Computed values

Formula; Symmetry; Theory; Result
LaMg4Ni2; P42/mnm, No. 136; r2SCAN; "interband ε2 (0.5 eV) 110; interband ε2 (0.75 eV) 68; interband ε2 (1 eV) 49; interband ε2 (1.25 eV) 32; interband ε2 (1.5 eV) 24; interband ε2 (2 eV) 16"
YSc6Te8; Fm-3m; r2SCAN+rVV10; "interband ε2 (0.5 eV) 12; interband ε2 (0.75 eV) 5.0; interband ε2 (1 eV) 4.4; interband ε2 (1.25 eV) 3.5; interband ε2 (1.5 eV) 2.2; interband ε2 (2 eV) 3.9"
MgPdCuZn; F-43m; r2SCAN; "interband ε2 (0.5 eV) 32; interband ε2 (0.75 eV) 7.5; interband ε2 (1 eV) 3.4; interband ε2 (1.25 eV) 1.8; interband ε2 (1.5 eV) 1.1; interband ε2 (2 eV) 0.78"
CMo2; P-31m, No. 162; r2SCAN; "interband ε2 (0.5 eV) 119; interband ε2 (0.75 eV) 64; interband ε2 (1 eV) 38; interband ε2 (1.25 eV) 29; interband ε2 (1.5 eV) 26; interband ε2 (2 eV) 25"
C3Si3Ti4V2; C2/c, No. 15; r2SCAN; "interband ε2 (0.5 eV) 60; interband ε2 (0.75 eV) 35; interband ε2 (1 eV) 25; interband ε2 (1.25 eV) 20; interband ε2 (1.5 eV) 20; interband ε2 (2 eV) 16"
N2NbTi; P4/mmm, No. 123; r2SCAN; "interband ε2 (0.5 eV) 31; interband ε2 (0.75 eV) 17; interband ε2 (1 eV) 8.2; interband ε2 (1.25 eV) 6.2; interband ε2 (1.5 eV) 5.4; interband ε2 (2 eV) 2.5"
SSc2Zn; Cmcm, No. 63; r2SCAN; "interband ε2 (0.5 eV) 50; interband ε2 (0.75 eV) 57; interband ε2 (1 eV) 31; interband ε2 (1.25 eV) 22; interband ε2 (1.5 eV) 16; interband ε2 (2 eV) 8.3"
AuGe2LaNi; P4/nmm, No. 129; r2SCAN; "interband ε2 (3 eV) 11; interband ε2 (5 eV) 8.5"
ZrCl; R-3m; r2SCAN+rVV10; "interband ε2 (3 eV) 9.2; interband ε2 (5 eV) 5.1"
Au4GaSbSn2; P2/m, No. 10; r2SCAN; "interband ε2 (3 eV) 7.0; interband ε2 (5 eV) 3.3"
Ni2SbY; P63/mmc, No. 194; r2SCAN; "interband ε2 (3 eV) 9.8; interband ε2 (5 eV) 9.1"
Co2Fe; P4/mmm, No. 123; r2SCAN; "interband ε2 (0.5 eV) 30; interband ε2 (0.75 eV) 23; interband ε2 (1 eV) 19; interband ε2 (1.25 eV) 11; interband ε2 (1.5 eV) 12; interband ε2 (2 eV) 15"
SeTe3; C2/m, No. 12; r2SCAN+rVV10; "interband ε2 (0.5 eV) 105; interband ε2 (0.75 eV) 30; interband ε2 (1 eV) 14; interband ε2 (1.25 eV) 23; interband ε2 (1.5 eV) 37; interband ε2 (2 eV) 9.6"
AlO8P2Sr; P-3m1, No. 164; r2SCAN; "interband ε2 (0.5 eV) 7.4; interband ε2 (0.75 eV) 2.3; interband ε2 (1 eV) 1.2; interband ε2 (1.25 eV) 0.23; interband ε2 (1.5 eV) 0.22; interband ε2 (2 eV) 0.63"
Al2Ir3Sr; P6/mmm, No. 191; r2SCAN; "interband ε2 (0.5 eV) 26; interband ε2 (0.75 eV) 37; interband ε2 (1 eV) 58; interband ε2 (1.25 eV) 41; interband ε2 (1.5 eV) 28; interband ε2 (2 eV) 11"
delta-Ga; -; r2SCAN; "interband ε2 (0.5 eV) 293; interband ε2 (0.75 eV) 173; interband ε2 (1 eV) 120; interband ε2 (1.25 eV) 82; interband ε2 (1.5 eV) 55; interband ε2 (2 eV) 27"
Au3Sn2; P-3m1, No. 164; r2SCAN; "interband ε2 (3 eV) 8.0; interband ε2 (5 eV) 3.9"
As4CaY2Zr; P2/m, No. 10; r2SCAN; "interband ε2 (3 eV) 9.5; interband ε2 (5 eV) 8.0"
InMgY2; P4/mmm, No. 123; r2SCAN; "interband ε2 (3 eV) 12; interband ε2 (5 eV) 5.1"
LaLiMg11; C2/m, No. 12; r2SCAN; "interband ε2 (3 eV) 7.8; interband ε2 (5 eV) 1.3"
Al2Au5Ca2; P4/mmm, No. 123; r2SCAN; "interband ε2 (0.5 eV) 69; interband ε2 (0.75 eV) 63; interband ε2 (1 eV) 34; interband ε2 (1.25 eV) 28; interband ε2 (1.5 eV) 18; interband ε2 (2 eV) 14"
BiP2Pd8; C2/m, No. 12; r2SCAN; "interband ε2 (0.5 eV) 72; interband ε2 (0.75 eV) 46; interband ε2 (1 eV) 39; interband ε2 (1.25 eV) 28; interband ε2 (1.5 eV) 22; interband ε2 (2 eV) 16"
AlNb2Pd; P4/mmm, No. 123; r2SCAN; "interband ε2 (0.5 eV) 114; interband ε2 (0.75 eV) 66; interband ε2 (1 eV) 40; interband ε2 (1.25 eV) 30; interband ε2 (1.5 eV) 23; interband ε2 (2 eV) 17"
Ba2IrN2; I4/mmm; r2SCAN; "interband ε2 (3 eV) 7.5; interband ε2 (5 eV) 3.6"